monoclinic Nb4VS4 (C2/m) | DFT-r2SCAN | bulk modulus K: 114 GPa
rhombohedral Sr3SnSeS3 (R3m) | DFT-r2SCAN | formation energy: -1.94 eV per atom
tetragonal AgCuGaBS4 (I-4) | r2SCAN+rVV10 | magnetic moment: 0.00 μ_B/atom
monoclinic Rb2MgZn2Si2H10 (C2/m), (110) surface plane | DFT-r2SCAN | E_vac − E_VBM: 4.54 eV